Simulation summary

Formula	System	Functional	Remark	Result
aqueous Ge-Si scission with F⁻ as the etching species (GeH2(OH)-SiH3 cluster for SiGe)	microsolvated by 3 extra waters, 1 mol/L etchant, direct reaction without forming an adduct, not the most favorable path found	ωB97M-V/C-PCM//B3LYP-D4	this method missed its lab check; rough, as a constrained structure stands in for a saddle; ωB97M-V's barriers for Ge and SiGe are far above those from measured etch rates	ΔG‡ at 25 °C (maximum rise in G from the reactants or any prior minimum) 130.4 kJ mol⁻¹
aqueous cleavage of the Si-H bond of Si(OSiH3)3-H (a cluster model of silicon's native oxide) by acid hydrolysis with H3O⁺	3 added explicit waters, c(etchant) = 1 mol/L, along the associative path	ωB97M-V/C-PCM//B3LYP-D4	this method missed its lab check; probably too high, as the hydronium must stay beside the bond	ΔG‡ at 25 °C (maximum rise in G from the reactants or any prior minimum) 151.8 kJ mol⁻¹; log10 k (Eyring, per bond, k in s⁻¹, 25 °C, 1 M etchant) -13.8
the aqueous cleavage of the Si-O bond of SiF3-OB(OH)3⁻ (a cluster model of borosilicate glass) by water (helped by H3PO4)	3 further explicit waters, etchant at 1 mol/L, an alternative to the lowest path found, associative path	LC-ωPBE-D3(BJ)/SMD//B3LYP-D4	this method missed its lab check; rough, as a constrained structure stands in for a saddle	ΔG‡ at 25 °C (maximum rise in G from the reactants or any prior minimum) 31.3 kJ mol⁻¹
oxidation of the Si–Si bond in the silicon cluster model Si(SiH3)2(OH)–SiH3 by aqueous peracetic acid	microsolvated by 3 additional waters, etchant at 1 mol L⁻¹, alternative to the lowest-energy path found, oxidation in a single step	PBE0-D3(BJ)/SMD//B3LYP-D4	this method missed its lab check	ΔG‡ at 25 °C (maximum rise in G from the reactants or any prior minimum) 84.9 kJ mol⁻¹
the aqueous cleavage of the Si-N bond of Si(NH2)2(OH)-NHSiH3 (a cluster model of silicon nitride) by HO2⁻ (keeping its O-O bond)	3 further explicit waters, etchant at 1 mol/L, associative path	r²SCAN-D4/SMD//B3LYP-D4	this method missed its lab check; ωB97M-V's Si-N barriers are far below those from measured etch rates	ΔG‡ at 25 °C (maximum rise in G from the reactants or any prior minimum) 42.8 kJ mol⁻¹; log10 k (Eyring, per bond, k in s⁻¹, 25 °C, 1 M etchant) 5.3
the aqueous cleavage of the Si-O bond of Si(OSiH3)(OH)2-OSiH3 (a cluster model of SiO2) by acetic acid	3 further explicit waters, etchant at 1 mol/L, associative path	PBE0-D3(BJ)/SMD//B3LYP-D4	this method missed its lab check	ΔG‡ at 25 °C (maximum rise in G from the reactants or any prior minimum) 81.5 kJ mol⁻¹; log10 k (Eyring, per bond, k in s⁻¹, 25 °C, 1 M etchant) -1.5
wet-etch step in which H3PO4 in water breaks the Ge-O bond of GeF3-OSiH3 (cluster model of the oxide formed on SiGe)	3 added explicit waters, c(etchant) = 1 mol/L, along the associative path	ωB97M-V/C-PCM//B3LYP-D4	this method missed its lab check	ΔG‡ at 25 °C (maximum rise in G from the reactants or any prior minimum) 57.9 kJ mol⁻¹; log10 k (Eyring, per bond, k in s⁻¹, 25 °C, 1 M etchant) 2.6
silicon–hydrogen bond cleavage by the OH⁻ ion in water for silicon modeled as a Si(SiH3)3-H cluster	3 added explicit waters, c(etchant) = 1 mol/L, along the associative path	ωB97M-V/SMD//B3LYP-D4	this method missed its lab check	ΔG‡ at 25 °C (maximum rise in G from the reactants or any prior minimum) 76.6 kJ mol⁻¹; log10 k (Eyring, per bond, k in s⁻¹, 25 °C, 1 M etchant) -0.6; log10 of the bimolecular Eyring rate constant per bond (L mol⁻¹ s⁻¹, 25 °C, dilute limit) -0.6